First-principles data

amorphous InGaZnO4 of low density (4.75 g/cm³), Zn atom (with a share of the trapped electrons; neighbours O at 1.92, 1.95 and 1.99 Å; nearest metal In at 2.68 Å; 1.59 Å from the defect) at an O vacancy (charge 0; the missing O was bonded to 1 In and 3 Zn; nearest metals Zn at 1.6 Å, In at 1.6 Å, Zn at 2.3 Å, Zn at 3.0 Å and Zn at 3.1 Å) / HSE06 on r²SCAN geometries (remark: such values missed their lab check; a learned potential made the glass; includes a lasting rearrangement of the glass) / ⁶⁷Zn NQCC (C_Q): -13.3 MHz / EFG asymmetry parameter η: 0.78